Computed values

orthorhombic LaPdSn2 in Cmcm, r2SCAN structure, axes a < c < b by HSE06 + Boltzmann transport with a constant mean free path (remark: not checked against measurements) -> orbital contribution to the transverse MR ratio (3-axis avg., B·λ = 100 T·nm) 2.4 %, orbital contribution to the transverse MR ratio (3-axis avg., B·λ = 1000 T·nm) 56 %, longitudinal Lorentz-force magnetoresistance Δρ/ρ0 (three-axis mean, B × mean free path = 100 T nm) 1.1 %, longitudinal Lorentz-force magnetoresistance Δρ/ρ0 (three-axis mean, B × mean free path = 1000 T nm) 20 %
monoclinic CuZr2 in C2/m, r2SCAN structure, axes b < c < a by r2SCAN + Boltzmann transport with a constant mean free path (remark: not checked against measurements) -> orbital contribution to the transverse MR ratio (3-axis avg., B·λ = 100 T·nm) 1.9 %, orbital contribution to the transverse MR ratio (3-axis avg., B·λ = 1000 T·nm) 50 %, longitudinal Lorentz-force magnetoresistance Δρ/ρ0 (three-axis mean, B × mean free path = 100 T nm) 1.2 %, longitudinal Lorentz-force magnetoresistance Δρ/ρ0 (three-axis mean, B × mean free path = 1000 T nm) 27 %
HfRhSn in P-62c, r2SCAN structure by r2SCAN + Boltzmann transport with a constant mean free path (remark: not checked against measurements) -> orbital contribution to the transverse MR ratio (3-axis avg., B·λ = 100 T·nm) 1.1 %, orbital contribution to the transverse MR ratio (3-axis avg., B·λ = 1000 T·nm) 47 %, longitudinal Lorentz-force magnetoresistance Δρ/ρ0 (three-axis mean, B × mean free path = 100 T nm) 0.66 %, longitudinal Lorentz-force magnetoresistance Δρ/ρ0 (three-axis mean, B × mean free path = 1000 T nm) 28 %
antiperovskite CSnY3, r2SCAN structure by HSE06 + Boltzmann transport with a constant mean free path (remark: not checked against measurements) -> orbital contribution to the transverse MR ratio (3-axis avg., B·λ = 100 T·nm) 0.50 %, orbital contribution to the transverse MR ratio (3-axis avg., B·λ = 1000 T·nm) 16 %, longitudinal Lorentz-force magnetoresistance Δρ/ρ0 (three-axis mean, B × mean free path = 100 T nm) 0.086 %, longitudinal Lorentz-force magnetoresistance Δρ/ρ0 (three-axis mean, B × mean free path = 1000 T nm) 1.8 %
orthorhombic Pd4Sc5Si6 in Immm, r2SCAN structure, axes a < b < c by HSE06 + Boltzmann transport with a constant mean free path (remark: not checked against measurements) -> orbital contribution to the transverse MR ratio (3-axis avg., B·λ = 100 T·nm) 4.2 %, orbital contribution to the transverse MR ratio (3-axis avg., B·λ = 1000 T·nm) 85 %, longitudinal Lorentz-force magnetoresistance Δρ/ρ0 (three-axis mean, B × mean free path = 100 T nm) 2.3 %, longitudinal Lorentz-force magnetoresistance Δρ/ρ0 (three-axis mean, B × mean free path = 1000 T nm) 37 %
Pt5HgP in P4/mmm, r2SCAN structure by PBEsol + Boltzmann transport with a constant mean free path (remark: not checked against measurements) -> orbital contribution to the transverse MR ratio (3-axis avg., B·λ = 100 T·nm) 1.8 %, orbital contribution to the transverse MR ratio (3-axis avg., B·λ = 1000 T·nm) 40 %, longitudinal Lorentz-force magnetoresistance Δρ/ρ0 (three-axis mean, B × mean free path = 100 T nm) 0.55 %, longitudinal Lorentz-force magnetoresistance Δρ/ρ0 (three-axis mean, B × mean free path = 1000 T nm) 13 %
tetragonal Ga3Nb5 in I4/mcm, r2SCAN structure by r2SCAN+SOC + Boltzmann transport with a constant mean free path (remark: not checked against measurements) -> orbital contribution to the transverse MR ratio (3-axis avg., B·λ = 100 T·nm) 3.3 %, orbital contribution to the transverse MR ratio (3-axis avg., B·λ = 1000 T·nm) 70 %, longitudinal Lorentz-force magnetoresistance Δρ/ρ0 (three-axis mean, B × mean free path = 100 T nm) 1.6 %, longitudinal Lorentz-force magnetoresistance Δρ/ρ0 (three-axis mean, B × mean free path = 1000 T nm) 22 %
hexagonal Mg3Pt in P6_3/mmc, r2SCAN structure by HSE06 + Boltzmann transport with a constant mean free path (remark: not checked against measurements) -> orbital contribution to the transverse MR ratio (3-axis avg., B·λ = 100 T·nm) 1.8 %, orbital contribution to the transverse MR ratio (3-axis avg., B·λ = 1000 T·nm) 37 %, longitudinal Lorentz-force magnetoresistance Δρ/ρ0 (three-axis mean, B × mean free path = 100 T nm) 0.82 %, longitudinal Lorentz-force magnetoresistance Δρ/ρ0 (three-axis mean, B × mean free path = 1000 T nm) 16 %
Lu5Pt3 in P63/mcm, r2SCAN structure by HSE06 + Boltzmann transport with a constant mean free path (remark: not checked against measurements) -> orbital contribution to the transverse MR ratio (3-axis avg., B·λ = 100 T·nm) 2.7 %, orbital contribution to the transverse MR ratio (3-axis avg., B·λ = 1000 T·nm) 67 %, longitudinal Lorentz-force magnetoresistance Δρ/ρ0 (three-axis mean, B × mean free path = 100 T nm) 1.2 %, longitudinal Lorentz-force magnetoresistance Δρ/ρ0 (three-axis mean, B × mean free path = 1000 T nm) 26 %
hexagonal RuSiZr in P-62m, r2SCAN structure by r2SCAN + Boltzmann transport with a constant mean free path (remark: not checked against measurements) -> orbital contribution to the transverse MR ratio (3-axis avg., B·λ = 100 T·nm) 1.8 %, orbital contribution to the transverse MR ratio (3-axis avg., B·λ = 1000 T·nm) 56 %, longitudinal Lorentz-force magnetoresistance Δρ/ρ0 (three-axis mean, B × mean free path = 100 T nm) 0.67 %, longitudinal Lorentz-force magnetoresistance Δρ/ρ0 (three-axis mean, B × mean free path = 1000 T nm) 13 %
Pd3As in I-4, r2SCAN structure by r2SCAN + Boltzmann transport with a constant mean free path (remark: not checked against measurements) -> orbital contribution to the transverse MR ratio (3-axis avg., B·λ = 100 T·nm) 3.0 %, orbital contribution to the transverse MR ratio (3-axis avg., B·λ = 1000 T·nm) 88 %, longitudinal Lorentz-force magnetoresistance Δρ/ρ0 (three-axis mean, B × mean free path = 100 T nm) 1.1 %, longitudinal Lorentz-force magnetoresistance Δρ/ρ0 (three-axis mean, B × mean free path = 1000 T nm) 26 %
orthorhombic CaPdSn2 in Cmcm, r2SCAN structure, axes a < c < b by HSE06 + Boltzmann transport with a constant mean free path (remark: not checked against measurements) -> orbital contribution to the transverse MR ratio (3-axis avg., B·λ = 100 T·nm) 1.8 %, orbital contribution to the transverse MR ratio (3-axis avg., B·λ = 1000 T·nm) 38 %, longitudinal Lorentz-force magnetoresistance Δρ/ρ0 (three-axis mean, B × mean free path = 100 T nm) 0.69 %, longitudinal Lorentz-force magnetoresistance Δρ/ρ0 (three-axis mean, B × mean free path = 1000 T nm) 15 %
orthorhombic B6Ca3Rh8 in Fmmm, r2SCAN structure, axes a < b < c by r2SCAN+SOC + Boltzmann transport with a constant mean free path (remark: not checked against measurements) -> orbital contribution to the transverse MR ratio (3-axis avg., B·λ = 100 T·nm) 2.1 %, orbital contribution to the transverse MR ratio (3-axis avg., B·λ = 1000 T·nm) 62 %, longitudinal Lorentz-force magnetoresistance Δρ/ρ0 (three-axis mean, B × mean free path = 100 T nm) 0.44 %, longitudinal Lorentz-force magnetoresistance Δρ/ρ0 (three-axis mean, B × mean free path = 1000 T nm) 9.4 %
fluorite-type scandium(II) hydride, r2SCAN structure by PBEsol + Boltzmann transport with a constant mean free path (remark: not checked against measurements) -> orbital contribution to the transverse MR ratio (3-axis avg., B·λ = 100 T·nm) 0.069 %, orbital contribution to the transverse MR ratio (3-axis avg., B·λ = 1000 T·nm) 4.6 %, longitudinal Lorentz-force magnetoresistance Δρ/ρ0 (three-axis mean, B × mean free path = 100 T nm) 0.057 %, longitudinal Lorentz-force magnetoresistance Δρ/ρ0 (three-axis mean, B × mean free path = 1000 T nm) 4.8 %
Ba2PdP3 in P21/c, r2SCAN structure, axes a < b < c by PBEsol + Boltzmann transport with a constant mean free path (remark: not checked against measurements; without dispersion, so weakly bound layers or chains may lie too far apart) -> orbital contribution to the transverse MR ratio (3-axis avg., B·λ = 100 T·nm) 4.3 %, orbital contribution to the transverse MR ratio (3-axis avg., B·λ = 1000 T·nm) 89 %, longitudinal Lorentz-force magnetoresistance Δρ/ρ0 (three-axis mean, B × mean free path = 100 T nm) 2.7 %, longitudinal Lorentz-force magnetoresistance Δρ/ρ0 (three-axis mean, B × mean free path = 1000 T nm) 42 %
Heusler YPd2Pb in Fm-3m, r2SCAN structure by r2SCAN + Boltzmann transport with a constant mean free path (remark: not checked against measurements; the lattice has imaginary phonons at 295 K in one or more functionals) -> orbital contribution to the transverse MR ratio (3-axis avg., B·λ = 100 T·nm) 2.0 %, orbital contribution to the transverse MR ratio (3-axis avg., B·λ = 1000 T·nm) 46 %, longitudinal Lorentz-force magnetoresistance Δρ/ρ0 (three-axis mean, B × mean free path = 100 T nm) 1.5 %, longitudinal Lorentz-force magnetoresistance Δρ/ρ0 (three-axis mean, B × mean free path = 1000 T nm) 32 %